First-principles data

Task: estimate the HSE06 ΔSCF on r2SCAN+rVV10 geometries result for a Si atom (in C4H12NO3Si; bonded to H, O and N, and to O of the surface) of the adsorbed product of the step O-SiH2(NEt2)* + O3 → O-SiH(NEt2)(OOOH)* (earlier: SiH2(NEt2)2 binds at O-H and loses NEt2 as HNEt2) on OH-terminated α-cristobalite SiO2(101) bearing 4.9 single Si–OH groups per square nanometer (at a coverage of 0.61/nm²) (remark: its lab check passed, but had no case like this; the product may have lower forms).
Answer: Si 2p3/2 core-level binding energy (CLBE, from the surface's pre-adsorption vacuum level, aligned to one measured peak) 107.97 eV and ΔEB(Si 2p3/2) relative to the substrate line -0.72 eV

Task: estimate the r2SCAN ΔSCF on HSE06 geometries result for a Hf atom (bonded to 6 O at 2.01 to 2.16 Å; 4.0 Å from the defect's centre; 4.3 Å into the amorphous HfO2 from the interface) at interstitial O (charge -2; 5.8 Å into the amorphous HfO2 from the interface) in a stack of amorphous HfO2 on amorphous InGaZnO4 (remark: atoms' shifts narrowly missed their lab check; one small model of the interface; includes a wider rearrangement of the stack; atoms move off their sites; the frozen core made Hf's shifts 21% too large in test molecules).
Answer: EB − ⟨EB⟩ for Hf 4f (average taken inside the amorphous HfO2 without the defect) -0.35 eV

Task: estimate the r2SCAN+rVV10 result for the band of the Mo-O stretch of O bonded to two Co and Mo (one mode per cell) at the reacting site after the step MoO2Cl2 → MoO2Cl* + Cl* on bare cobalt (0001) substrate (cell covering 0.8 square nanometres) (remark: not checked against measurements; the product may have lower forms).
Answer: out-of-plane IR intensity per cell 0.0 km/mol

Task: estimate the B3LYP-D4/C-PCM result for the intermediate in the aqueous cleavage of the Si-O bond of SiF-O at a corner of the cube Si8O12, whose other corners bear H (a cluster model of SiO2) by H3PO4 (3 further explicit waters, etchant at 1 mol/L, associative path; at this point: adduct).
Answer: r(Si–O_leaving) 1.648 Å

Q: What does r²SCAN give for a Zn atom (bonded to 4 O; to 5 O without the defect; 3.80 Å from the defect) at interstitial H (charge -1; as a hydroxyl; nearest metals Zn at 2.4 Å, Zn at 2.6 Å, In at 2.7 Å, In at 2.8 Å and In at 2.8 Å) in a-InZnO (In:Zn = 2:1) (remark: not checked against measurements; a learned potential made the glass; it may ionize in a larger cell; metals trap two of the electrons, and in HSE06 such forms are almost never as stable as charge +1; without the cell's charged background, about 0.2 eV higher per unit of positive charge; with the core hole its sign may differ)?
A: The Zn 1s XPS binding energy shift (initial-state approximation) referenced to the mean of all Zn sites in the defect-free film is -0.31 eV and the defect-induced initial-state shift in the Zn 1s binding energy of the same atom is 0.19 eV.

Task: estimate the rev-vdW-DF2 result for Al(C2H5)2(Cp)* → Al(C2H5)(Cp)* + C2H5* on the Al/Rh-terminated RhAl(110) surface (remark: this method missed its lab check; an adsorbate's ring lies on the surface, and has nearly left its metal).
Answer: ETS − EIS, with the adsorbed reactant as initial state 0.24 eV

Task: estimate the r²SCAN result for near-interface N_O in the SiO2/Si3N4 system (1.4 Å deep in the a-SiO2 layer measured from interface 2, bonded to 2 Si) (remark: one site in one model; the same calculation in HSE06 missed its lab check).
Answer: effective Hubbard correlation energy U of the defect at charge 0 1.26 eV

Task: estimate the r2SCAN+rVV10 + harmonic transition-state theory on rescaled r2SCAN geometries and vibrations result for migration of the oxygen interstitial in Ta4N5 in I4/m, #87 (along [001], where transport is fastest, 1 bar O2 atmosphere, treated as an ideal dilute solution without compound formation) (remark: not checked against measurements).
Answer: log10 permeability in atoms/(m·s) at 100 °C -17.9, log10 permeability in atoms/(m·s) at 400 °C -2.1 and log10 permeability in atoms/(m·s) at 800 °C 5.3